First-principles data

bare Cu(111), Si atom (bonded to 3 H and N, and to 2 Cu of the surface) of intact adsorbed SiH3(NMe2), coverage 1.14 per nm² | r²SCAN+rVV10 | shortest bond length Si-H 1.49 Å | longest bond length Si-H 1.67 Å | bond length Si-N 1.79 Å | bond length Si-Cu (to the surface) 2.32 Å | height above the adsorbate-free surface's top heavy atom 2.0 Å